First-principles data

tetragonal LaCoSi3 (space group I4mm) | phonons alone in r2SCAN, at 300 K | electron MFP at 300 K from r²SCAN: 7.0 nm
trigonal La2PI2 (space group P-3m1) | phonons alone in r2SCAN, at 300 K | electron MFP at 300 K from r²SCAN: 6.9 nm
Pd5ZnSe (space group P4/mmm) | phonons alone in r2SCAN, at 300 K | electron MFP at 300 K from r²SCAN: 12.1 nm
CaBeAl3 (space group I4mm) | phonons alone in r2SCAN, at 300 K | electron MFP at 300 K from r²SCAN: 23.4 nm
tetragonal Ti2Si (space group I4/mcm) | phonons alone in r2SCAN, at 300 K | electron MFP at 300 K from r²SCAN: 9.0 nm
Hf2GeTe2 (space group R-3m) | phonons alone in r2SCAN, at 300 K | electron MFP at 300 K from r²SCAN: 13.7 nm
η-Ti3N2 | phonons alone in r2SCAN, at 300 K | electron MFP at 300 K from r²SCAN: 5.5 nm
Ba2As (space group R-3m) | phonons alone in r2SCAN, at 300 K | electron MFP at 300 K from r²SCAN: 24.0 nm
cubic CaYCdTl (space group F-43m) | phonons alone in r2SCAN, at 300 K | electron MFP at 300 K from r²SCAN: 13.1 nm
tetragonal LiPd2Cu (space group P4/mmm) | phonons alone in r2SCAN, at 300 K | electron MFP at 300 K from r²SCAN: 37.4 nm
CsCl-type LiPd (space group Pm-3m) | phonons alone in r2SCAN, at 300 K | electron MFP at 300 K from r²SCAN: 41.7 nm
trigonal Cu2Al3 (space group P-3m1) | phonons alone in r2SCAN, at 300 K | electron MFP at 300 K from r²SCAN: 22.6 nm
tetragonal Li2Mg3As3 (space group I-4m2) | phonons alone in r2SCAN, at 300 K | electron MFP at 300 K from r²SCAN: 3.8 nm
hexagonal Li3Pt3BeB (space group P-6) | phonons alone in r2SCAN, at 300 K | electron MFP at 300 K from r²SCAN: 9.1 nm
rock-salt YSe (space group Fm-3m) | phonons alone in r2SCAN, at 300 K | electron MFP at 300 K from r²SCAN: 2.9 nm
tetragonal YCd2Sn (space group P4/mmm) | phonons alone in r2SCAN, at 300 K | electron MFP at 300 K from r²SCAN: 14.3 nm